Computed values

Calculations on a Ga atom (bonded to 4 O at 1.82 to 1.88 Å) (the higher in coupling of 2 such) in amorphous Ga-Zn oxide (Ga:Zn = 5:1) (defect-free, quenched sample 5) with HSE06 on r²SCAN geometries (remark: such values missed their lab check; a learned potential made the glass) yield a quadrupole coupling C_Q of ⁷¹Ga of 10.2 MHz.

With HSE06 on r²SCAN geometries, we obtain for a Ga atom (bonded to 4 O; 3.70 Å from the defect) at an O vacancy with one H 4.3 Å away (charge +1; as H on metal; the missing O was bonded to 1 In and 2 Ga; the metals nearest to the vacant site are Ga at 1.9 Å, In at 2.0 Å, Ga at 2.3 Å, In at 2.9 Å and Ga at 3.5 Å) in amorphous indium-gallium oxide (1:2 In:Ga) (remark: such values missed their lab check; a learned potential made the glass) a quadrupole coupling C_Q of ⁷¹Ga of -14.8 MHz.

With r²SCAN, we obtain for a Ga atom (bonded to 4 O; to 5 O without the defect; 2.36 Å from the defect) at an O vacancy (charge +2; the missing O was bonded to 2 Ga and 1 Zn; nearest metals Ga at 2.1 Å, Ga at 2.4 Å, Ga at 2.8 Å, Ga at 3.0 Å and Zn at 3.2 Å) in In-Ga-Zn oxide (amorphous, 1:4:1 metal atomic ratio) (remark: such values missed their lab check; a learned potential made the glass) a quadrupole coupling C_Q of ⁷¹Ga of 21.7 MHz and a field-gradient asymmetry η of 0.83.

With LAK on r²SCAN geometries, we obtain for a Ga atom (bonded to 4 O; 3.20 Å from the defect) at interstitial H (charge -1; as a hydroxyl; nearest metals Ga at 2.4 Å, Zn at 2.6 Å, Zn at 2.7 Å, Zn at 3.1 Å and Ga at 3.2 Å) in amorphous gallium-zinc oxide (2:1 Ga:Zn) (remark: such values missed their lab check; a learned potential made the glass; metals trap two of the electrons) a quadrupole coupling C_Q of ⁷¹Ga of 11.6 MHz.

Calculations on a Ga atom (bonded to 4 O; 3.41 Å from the defect) at an O vacancy holding one H (charge +1; as H on metal; the missing O was bonded to 3 Ga; nearest metals Ga at 1.7 Å, Ga at 2.1 Å, Ga at 2.2 Å, Ga at 3.4 Å and Ga at 3.6 Å) in amorphous indium-gallium oxide (1:5 In:Ga) with r²SCAN (remark: such values missed their lab check; a learned potential made the glass; the structure isn't a minimum in HSE06) yield a quadrupole coupling C_Q of ⁷¹Ga of 21.2 MHz and a field-gradient asymmetry η of 0.67.

With HSE06 on r²SCAN geometries, we obtain for a Ga atom (bonded to 4 O at 1.85 to 1.90 Å) in amorphous In-Ga-Zn oxide (In:Ga:Zn = 3:2:1) (defect-free, quenched sample 4) (remark: such values missed their lab check; a learned potential made the glass) a quadrupole coupling C_Q of ⁷¹Ga of 15.3 MHz.

With HSE06 on r²SCAN geometries, we obtain for a Ga atom (bonded to 5 O at 1.89 to 2.01 Å) in In-Ga-Zn oxide (amorphous, 2:3:1 metal atomic ratio) (pristine structure from quench run 6) (remark: such values missed their lab check; a learned potential made the glass) a quadrupole coupling C_Q of ⁷¹Ga of -6.2 MHz.

With LAK on r²SCAN geometries, we obtain for a Ga atom (bonded to 4 O; to 5 O without the defect; 3.24 Å from the defect) at an O vacancy holding one H (charge -1; as H on metal; the missing O was bonded to 2 In and 2 Ga; nearest metals In at 1.9 Å, Ga at 2.1 Å, In at 2.2 Å, Ga at 2.3 Å and Ga at 3.4 Å) in amorphous indium-gallium oxide (2:1 In:Ga) (remark: such values missed their lab check; a learned potential made the glass; it may ionize in a larger cell; metals trap two of the electrons, and in HSE06 such forms are almost never as stable as charge +1; includes a lasting rearrangement of the glass) a quadrupole coupling C_Q of ⁷¹Ga of -11.9 MHz.